Calculated properties

Crystal & Space group & Functional & ΔE$_{coh}$ (AFQMC − DFT) [eV/atom] \\
\hline
As$_2$BaP & C2/m, No. 12 & AFQMC on cohesion (against r2SCAN+rVV10) & -0.20 \\
CdLi$_4$O$_3$ & R$\bar{3}$m, No. 166 & AFQMC on cohesion (against r2SCAN) & -0.02 \\
α-GeTe & R3m & AFQMC on cohesion (against r2SCAN) & 0.09 \\